Within DFT (PBEsol), a (110) film of CaYS2 (about 11 Å thick ({100} on the underlying cubic axes), with Cd for the outermost Ca) is found to have a DOS within ~0.2 eV of E_F of 0.321 states/eV per atom.
NbCrPt14 [P-1] was studied in MACE-MPA-0 (machine-learned potential), where its volume per atom equals 15.6 Å3/atom.
The (110) surface of Cs2Pt3Te4 [Fmmm] (9.0 Å film) was studied in DFT (r2SCAN), where its surface energy per unit area equals 0.71 J/m^2.
Within DFT (PBEsol), a slab model of the (10-10) surface of PbZnYb (ca. 8 Å thick, outermost zinc exchanged for cadmium) is found to have a work function of 4.30 eV.
Within DFT (PBEsol), the (10-10) surface of LiTbSe2 [R-3m] (3.5 Å film) is found to have a maximum local spin moment of 5.829 μ_B.
Within r2SCAN+rVV10, V_Ac⁰ in SnCoAc2O6 [C2/m] (30-atom cell, μ_i = μ_i(pure element)) (remark: not the ground state; doubtful: it includes the strain energy of another functional's geometry) is found to have a formation energy of 9.30 eV.
Within optPBE-vdW, Zr substituting for Sc in Sc2Rh5B2Ge [P4/mbm] (1 in 8) (remark: doubtful: it includes the strain energy of another functional's geometry) is found to have a substitution energy of 0.42 eV.
Co6NbTi [P-6m2] was studied in DFT (r2SCAN) (remark: doubtful: the average over energy may be far from the value at the Fermi level itself, and can even change the other way), where its DOS within ~0.4 eV of E_F equals 1.047 states/eV per atom.
Al2Ni8NbTa [P-4m2] was studied in BEEF-vdW, where its theoretical E_gap equals 0.00 eV.
Within DFT (r2SCAN), the (100) surface of SrCaGe [P4/nmm] (22.0 Å film) is found to have a surface energy per unit area of 0.68 J/m^2.
As substituting for Ge in alpha-ThSi2-type LaGe2 [I41/amd] (1 in 20) was studied in DFT (r2SCAN), where its cell parameter a equals 4.308 Å, its lattice constant c equals 15.63 Å, its average distance from the dopant site to its 3 nearest neighbors equals 2.635 Å and its relative change in volume per atom equals 0.138 %.
Mo6V [R-3m] was studied in DFT (PBEsol), where its DOS within ~0.4 eV of E_F equals 0.560 states/eV per atom.